First-principles data

Calculations on the complex formed by a F atom occupying an O lattice site and an In atom occupying a Hf lattice site in m-hafnium(IV) oxide (charge -2, on the O site with 3 Hf at 2.04 to 2.14 Å, atom: Hf with 6 O at 2.00 to 2.33 Å and 1 F at 2.33 Å, 2.2 Å from the defect) with r2SCAN ΔSCF (remark: such values missed their lab check, which had only other elements; the frozen core may make Hf's shifts 10 to 20% too large) yield a Hf 4f binding energy shift with respect to the pristine bulk of -0.54 eV, an initial-state Hf 4f binding-energy shift with respect to the pristine crystal of -0.22 eV and a final-state term of the Hf 4f CLS (referenced to the defect-free bulk) of -0.32 eV.
With PBEsol ΔSCF on HSE06 geometries, we obtain for a Hf atom (bonded to 5 O at 1.98 to 2.29 Å; 2.1 Å from the defect's centre; 1.2 Å into the amorphous HfO2 from the SiO2/HfO2 interface nearest the channel's upper face) at an O vacancy (charge 0; 2.7 Å into the amorphous HfO2 from the SiO2/HfO2 interface nearest the channel's upper face) in a stack of HfO$_2$/SiO$_2$ on a (001)-oriented silicon substrate (remark: atoms' shifts narrowly missed their lab check; one small model of the interface; a final state kept from drawing electrons into an empty level; the frozen core made Hf's shifts 21% too large in test molecules) a Hf 4f CLS vs. mean BE inside defect-free a-HfO$_2$ of -0.66 eV, an initial-state part of ΔE$_B$(Hf 4f) w.r.t. the mean E$_B$ of interior sites in amorphous HfO$_2$ with the defect absent of -0.39 eV and a final-state term in ΔE$_B$(Hf 4f), taking the interior mean of the defect-free amorphous HfO$_2$ as zero of -0.27 eV.
With r2SCAN ΔSCF on HSE06+D3(BJ) geometries, we obtain for a Hf atom (bonded to 6 O at 2.04 to 2.29 Å; 3.4 Å from the defect's centre; 5.1 Å into the amorphous HfO2 from the interface) at interstitial H (charge +1; 6.7 Å into the amorphous HfO2 from the interface) in a stack of amorphous HfO$_2$ on single-layer WSe$_2$ (remark: atoms' shifts narrowly missed their lab check; one small model of the interface; includes a wider rearrangement of the stack; the frozen core made Hf's shifts 21% too large in test molecules) a Hf 4f CLS vs. mean BE inside defect-free a-HfO$_2$ of 0.55 eV.
With r2SCAN ΔSCF on HSE06 geometries, we obtain for a Hf atom (bonded to 1 H at 1.96 Å and 6 O at 1.97 to 2.80 Å; bonded to the added H; 1.3 Å into the orthorhombic Hf0.5Zr0.5O2 from the interface) at an O vacancy with added 2 H (charge 0; 0.3 Å into the amorphous SiO2 from the interface) in a stack of orthorhombic Hf$_{0.5}$Zr$_{0.5}$O$_2$(100) film on an amorphous SiO$_2$ substrate (remark: atoms' shifts narrowly missed their lab check; one small model of the interface; the alloy is an ordered stand-in; atoms move off their sites; the frozen core made Hf's shifts 21% too large in test molecules) a Hf 4f core-level shift relative to the same atom in the defect-free structure of -0.19 eV.
Calculations on a Hf atom (bonded to 5 O at 1.95 to 2.12 Å; 2.1 Å from the defect's centre; 1.7 Å into the monoclinic HfO2 from the interface) at an O vacancy (charge +2; 3.5 Å into the monoclinic HfO2 from the interface) in a stack of monoclinic-phase (001) HfO$_2$ on top of a-SiO$_2$ with r2SCAN ΔSCF on HSE06 geometries (remark: atoms' shifts narrowly missed their lab check; one small model of the interface; atoms move off their sites; the defect has rebonded away from its first site; the frozen core made Hf's shifts 21% too large in test molecules) yield a Hf 4f core-electron binding energy (CEBE) minus its mean inside the monoclinic HfO$_2$ without the defect of 1.09 eV.
Calculations on a Hf atom (bonded to 7 O at 2.00 to 2.44 Å; 3.0 Å from the defect's centre; 3.1 Å into the amorphous HfO2 from the interface) at an O vacancy (charge +2; 1.1 Å into the amorphous HfO2 from the interface) in a stack of a-HfO$_2$/a-InGa$_3$Zn$_2$O$_8$ stack with PBEsol ΔSCF on HSE06 geometries (remark: atoms' shifts narrowly missed their lab check; one small model of the interface; includes a wider rearrangement of the stack; the frozen core made Hf's shifts 21% too large in test molecules) yield a Hf 4f CLS vs. mean BE inside defect-free a-HfO$_2$ of 0.55 eV, an initial-state part of ΔE$_B$(Hf 4f) w.r.t. the mean E$_B$ of interior sites in amorphous HfO$_2$ with the defect absent of 0.60 eV and a final-state term in ΔE$_B$(Hf 4f), taking the interior mean of the defect-free amorphous HfO$_2$ as zero of -0.05 eV.
With PBEsol ΔSCF on HSE06 geometries, we obtain for a Hf atom (bonded to 6 O at 2.07 to 2.26 Å and 1 Al at 3.10 Å; 2.1 Å from the defect's centre; 1.4 Å into the amorphous HfO2 from the interface) at an O vacancy (charge 0; 0.1 Å into the amorphous Al2O3 from the interface) in a stack of a-HfO$_2$/a-Al$_2$O$_3$ stack (remark: atoms' shifts narrowly missed their lab check; one small model of the interface; a lower structure may be missing; the frozen core made Hf's shifts 21% too large in test molecules) a Hf 4f CLS vs. mean BE inside defect-free a-HfO$_2$ of -0.17 eV, an initial-state part of ΔE$_B$(Hf 4f) w.r.t. the mean E$_B$ of interior sites in amorphous HfO$_2$ with the defect absent of 0.12 eV and a final-state term in ΔE$_B$(Hf 4f), taking the interior mean of the defect-free amorphous HfO$_2$ as zero of -0.29 eV.